Cs2CuV3F12 (cesium copper vanadium fluoride) [C2/m, #12] was studied in PBE+U, where its magnetic moment per atom equals 0.11 Bohr magnetons per atom.
Within PBE+U, Mn2PbNb2O9 (manganese lead niobium oxide) [Cmc21, #36] is found to have a magnetic moment per atom of 0.57 Bohr magnetons per atom.
MgNi6O8 (magnesium nickel oxide) [P-1, #2] was studied in PBE+U, where its magnetic moment per atom equals 0.40 Bohr magnetons per atom.
Within PBE, HfCrN2 (hafnium chromium nitride) [P3m1, #156] (cell parameters taken from HfWN2) is found to have a magnetic moment per atom of 0.60 Bohr magnetons per atom.
CoNiSi (cobalt nickel silicide) [F-43m, #216] (cell parameters taken from PtNiSi) was studied in PBE, where its magnetic moment per atom equals 0.63 Bohr magnetons per atom.
Na2Li6CrO6 (sodium lithium chromium oxide) [P63cm, #185] was studied in PBE+U, where its magnetic moment per atom equals 0.13 Bohr magnetons per atom.
Bi2FeAlO6 (bismuth iron aluminum oxide) [R-3, #148] (-2% (0001) biaxial strain) was studied in r2SCAN, where its magnetic moment per atom equals 0.50 Bohr magnetons per atom.
Within PBE0, Na2FeO3 (sodium iron oxide) [Cmc21, #36] (+0.5% (001) biaxial strain) is found to have a magnetic moment per atom of 0.00 Bohr magnetons per atom.